DFT results

bare (110) face of GaAs, O atom (in ClMoO2; bonded to Mo, and to Ga of the surface; one of 2 alike) of the adsorbed product of the step MoO2Cl2 → MoO2Cl* + Cl*, adsorbed at an areal density of 0.74/nm² by r²SCAN ΔSCF on r²SCAN+rVV10 geometries (remark: not checked against measurements; the product may have lower forms; less sure, as electrons probably drifted into a level that the hole pulls down) => O 1s CLS vs. Mo-bonded O in gas-phase MoO2Cl2 -2.34 eV, final-state contribution to the O 1s core-level shift relative to O bonded to Mo in gas-phase MoO2Cl2 -2.69 eV
adsorbate-free anatase TiO2(101), etch step *OH + *OH → *O + H2O(g) (H2O forming from OH and a neighbouring OH; once the site has reacted with 2 HCl), surface unit cell of 1.16 nm² by transition-state theory on ωB97M-V//r²SCAN+rVV10 (remark: not checked against measurements; the initial surface may have a lower form; the products lie above the transition state) => log10 of the rate constant for crossing the barrier (in s⁻¹) at 25 °C -2.8, log10 of the rate constant for crossing the barrier (in s⁻¹) at 250 °C 3.7, log10 of the rate constant for crossing the barrier (in s⁻¹) at 600 °C 7.1